Calculated properties

a-In-Ga-Zn-O (cation ratio In:Ga:Zn = 56:30:14)
functional: r²SCAN+rVV10
remark: a learned potential made the glass
volumetric mass density: 6.302 g/cm^3
Young's modulus E: 110.126 GPa
average cation coordination number: 5.100
average bond length d<sub>avg</sub>: 2.067 Å
energy of formation: -1.830 eV atom⁻¹

a-GeAsSe (atomic ratio Ge:As:Se = 20:30:50), electrons trapped by the film itself, arithmetic mean over sites
functional: HSE06
remark: this method missed its lab check; a learned potential made the glass
U_eff (q = -1): -0.12 eV

amorphous Sb28Te72
functional: r²SCAN with HSE06's shift
remark: a learned potential made the glass; this method failed a lab check: Tauc gap, between like materials
calculated Tauc-plot optical bandgap: 0.582 eV

a-Ge–Sb–Te (25 at.% Ge, 38 at.% Sb and 37 at.% Te)
functional: r²SCAN+rVV10
remark: a learned potential made the glass; this method failed its lab check; its conductivities tend to be low
κ<sub>AF</sub> at 100 K: 0.148 W/(m K)
κ<sub>AF</sub> at 150 K: 0.154 W/(m K)
κ<sub>AF</sub> at 200 K: 0.156 W/(m K)
κ<sub>AF</sub> at 250 K: 0.157 W/(m K)
κ<sub>AF</sub> at 400 K: 0.158 W/(m K)
κ<sub>AF</sub> at 500 K: 0.159 W/(m K)

a-AlHfO (atomic ratio Al:Hf:O = 25:12.5:62.5), Mg<sub>Al</sub>, arithmetic mean over sites
functional: HSE06
remark: this method missed its lab check; a learned potential made the glass
vertical level position in the gap measured from E<sub>V</sub>, charge change 0 to -1: 2.68 eV
vertical CTL (0 → -1) depth from the CBM: 3.11 eV

Fe–Co–Zr–B metallic glass (56 at.% Fe, 20 at.% Co, 13 at.% Zr and 11 at.% B)
functional: r2SCAN
remark: a learned potential made the glass
density d: 7.51 g/cm^3

amorphous Sb35Ge7Se58
functional: r²SCAN+rVV10
remark: a learned potential made the glass; this method failed its lab check; its conductivities tend to be low
κ<sub>AF</sub> at 100 K: 0.146 W/(m K)
κ<sub>AF</sub> at 150 K: 0.156 W/(m K)
κ<sub>AF</sub> at 200 K: 0.160 W/(m K)
κ<sub>AF</sub> at 250 K: 0.162 W/(m K)
κ<sub>AF</sub> at 400 K: 0.164 W/(m K)
κ<sub>AF</sub> at 500 K: 0.164 W/(m K)

a-In-Sn-Ga-O (cation ratio In:Sn:Ga = 58:33:9)
functional: r²SCAN+rVV10
remark: a learned potential made the glass
minimum thermal conductivity at 300 K (Cahill-Pohl model): 0.92 W/(m K)
Cahill-Pohl minimum thermal conductivity at high temperature: 1.0 W/(m K)
longitudinal acoustic (LA) sound velocity v<sub>LA</sub>: 5.09 km s⁻¹
shear-wave velocity V<sub>S</sub>: 2.57 km s⁻¹

Fe–Y–Si–B metallic glass (55 at.% Fe, 20 at.% Y, 12 at.% Si and 13 at.% B)
functional: r2SCAN
remark: a learned potential made the glass
density d: 5.93 g/cm^3

Fe–Co–B metallic glass (66 at.% Fe, 22 at.% Co and 12 at.% B)
functional: r2SCAN
remark: a learned potential made the glass; some cells are partly ordered
density d: 7.73 g/cm^3

amorphous Ga2O3, Ca on Ga's site, mean over sites
functional: HSE06
remark: this method missed its lab check; a learned potential made the glass; only 1 of 6 sites gave a value
vertical level position in the gap measured from E<sub>V</sub>, charge change -1 to 0: 0.16 eV
vertical CTL (-1 → 0) depth from the CBM: 3.63 eV

amorphous zinc magnesium gallium indium oxide (Mg/(Zn+Mg+Ga+In) = 0.17, Ga/(Zn+Mg+Ga+In) = 0.16, In/(Zn+Mg+Ga+In) = 0.1)
functional: r²SCAN with HSE06's shift
remark: a learned potential made the glass
refractive index at 633 nm: 1.974

a-In–Ge–Se (9 at.% In, 38 at.% Ge and 53 at.% Se)
functional: r²SCAN+rVV10
remark: a learned potential made the glass; this method failed its lab check; its conductivities tend to be low
κ<sub>AF</sub> at 100 K: 0.181 W/(m K)
κ<sub>AF</sub> at 150 K: 0.195 W/(m K)
κ<sub>AF</sub> at 200 K: 0.201 W/(m K)
κ<sub>AF</sub> at 250 K: 0.204 W/(m K)
κ<sub>AF</sub> at 400 K: 0.207 W/(m K)
κ<sub>AF</sub> at 500 K: 0.208 W/(m K)

a-GeTeS (atomic ratio Ge:Te:S = 30:50:20)
functional: r²SCAN+rVV10
remark: a learned potential made the glass; this method failed its lab check; its conductivities tend to be low
k<sub>AF</sub> (T = 300 K): 0.127 W/(m K)
thermal diffusivity a (T = 300 K): 0.104 mm²/s

amorphous Si84Zr16 oxynitride with 7% N
functional: r²SCAN with HSE06's shift
remark: a learned potential made the glass
calculated Tauc-plot optical bandgap: 4.855 eV
refractive index at 633 nm: 1.582

amorphous indium tin germanium zinc oxide (Sn/(In+Sn+Ge+Zn) = 0.29, Ge/(In+Sn+Ge+Zn) = 0.19, Zn/(In+Sn+Ge+Zn) = 0.12)
functional: r²SCAN+rVV10
remark: a learned potential made the glass
constant-volume specific heat (harmonic approximation, 500 K): 0.464 J/g·K
constant-volume specific heat (harmonic approximation, 600 K): 0.479 J/g·K

a-As–Sb–P–Se (17 at.% As, 23 at.% Sb, 9 at.% P and 51 at.% Se)
functional: r²SCAN with HSE06's shift
remark: a learned potential made the glass; this method failed a lab check: Tauc gap, between like materials
calculated Tauc-plot optical bandgap: 1.223 eV

amorphous Ta2O5, interstitial Cu, mean over sites
functional: HSE06
remark: this method missed its lab check; a learned potential made the glass
vertical level position in the gap measured from E<sub>V</sub>, charge change +3 to +2: 1.89 eV
vertical CTL (+3 → +2) depth from the CBM: 2.99 eV
vertical level position in the gap measured from E<sub>V</sub>, charge change +2 to +1: 3.82 eV
vertical CTL (+2 → +1) depth from the CBM: 1.06 eV
vertical level position in the gap measured from E<sub>V</sub>, charge change +1 to +2: 0.99 eV
vertical CTL (+1 → +2) depth from the CBM: 3.89 eV

amorphous tin zinc gallium oxide (Zn/(Sn+Zn+Ga) = 0.15, Ga/(Sn+Zn+Ga) = 0.07)
functional: r²SCAN+rVV10
remark: a learned potential made the glass
constant-volume specific heat (harmonic approximation, 500 K): 0.459 J/g·K
constant-volume specific heat (harmonic approximation, 600 K): 0.475 J/g·K

amorphous zirconium lanthanum silicon titanium oxide (La/(Zr+La+Si+Ti) = 0.26, Si/(Zr+La+Si+Ti) = 0.14, Ti/(Zr+La+Si+Ti) = 0.12)
functional: r²SCAN+rVV10
remark: a learned potential made the glass
minimum thermal conductivity at 300 K (Cahill-Pohl model): 0.97 W/(m K)
Cahill-Pohl minimum thermal conductivity at high temperature: 1.1 W/(m K)
longitudinal acoustic (LA) sound velocity v<sub>LA</sub>: 5.46 km s⁻¹
shear-wave velocity V<sub>S</sub>: 2.80 km s⁻¹

amorphous silicon boron zirconium oxide (B/(Si+B+Zr) = 0.21, Zr/(Si+B+Zr) = 0.05)
functional: r²SCAN with HSE06's shift
remark: a learned potential made the glass
refractive index at 633 nm: 1.495

a-Si–Sb–Se (15 at.% Si, 15 at.% Sb and 70 at.% Se)
functional: r²SCAN+rVV10
remark: a learned potential made the glass
density d: 4.18 g/cm^3

a-B–C (69 at.% B and 31 at.% C, mass density 2.101 g cm⁻³)
functional: r²SCAN+rVV10
remark: a learned potential made the glass
constant-volume specific heat (harmonic approximation, 500 K): 1.62 J/g·K
constant-volume specific heat (harmonic approximation, 600 K): 1.77 J/g·K

amorphous niobium titanium tungsten silicon oxide (Ti/(Nb+Ti+W+Si) = 0.14, W/(Nb+Ti+W+Si) = 0.11, Si/(Nb+Ti+W+Si) = 0.07)
functional: r²SCAN+rVV10
remark: a learned potential made the glass; the cells have voids
longitudinal acoustic (LA) sound velocity v<sub>LA</sub>: 4.45 km s⁻¹
shear-wave velocity V<sub>S</sub>: 2.46 km s⁻¹